First-principles data

Crystal  System  Method  Remark  Result
CH3CH2OH adsorbed on Ru(0001) precovered with 1.3 dmbd per nm²  1.59 nm² cell, dmbd: 2,3-dimethylbutadiene  r²SCAN+rVV10//rev-vdW-DF2  the same calculation in rev-vdW-DF2 missed its lab check on clean surfaces  surface binding energy of the adsorbate, Eb (negative if bound) -0.91 eV
Ru(dmbd)(CO)3 adsorbed on Al-terminated RuAl(100) precovered with 22.3 Ru per nm²  1.61 nm² cell, dmbd: 2,3-dimethylbutadiene  optB88-vdW//rev-vdW-DF2  the same calculation in rev-vdW-DF2 missed its lab check on clean surfaces; an adsorbed state may be short-lived; it may split as it lands; the search may have missed a lower arrangement of the layer  surface binding energy of the adsorbate, Eb (negative if bound) -5.26 eV
SiI4 adsorbed on Si-terminated HfSi(210) (axes b < c < a)  -  r²SCAN+rVV10//rev-vdW-DF2  the same calculation in rev-vdW-DF2 missed its lab check; an adsorbate has partly split; a pose with a barely broken bond is lower; some starts fell apart, so it may be short-lived  surface binding energy of the adsorbate, Eb (negative if bound) -3.29 eV; formation energy E_f with respect to gaseous HI, SiH4 and H2 -6.05 eV
NbBr5 adsorbed on the Si-terminated NbSi2(10-12) surface precovered with 13.7 Si atoms/nm²  slab area 1.53 × 10⁻¹⁴ cm² per cell  r²SCAN+rVV10//rev-vdW-DF2  the same calculation in rev-vdW-DF2 missed its lab check on clean surfaces; the surface itself rearranges; the layer has a lower arrangement that the search missed  surface binding energy of the adsorbate, Eb (negative if bound) -2.24 eV